Crystal  System  Functional  Remark  Electronic reaction energy [eV]  Reaction free energy with each gas at 1 bar (200 °C) [eV]  Reaction free energy with each gas at 1 bar (300 °C) [eV]  Reaction free energy with each gas at 1 bar (400 °C) [eV]
reaction Ir(acac)(CO)2(g) + 27/2 H2O2(g) → Ir(s) + 7 CO2(g) + 17 H2O(g)  acac: acetylacetonate  r2SCAN+rVV10//rev-vdW-DF2  this method missed its lab check, putting depositions too far uphill  -43.74  -50.03  -51.27  -52.47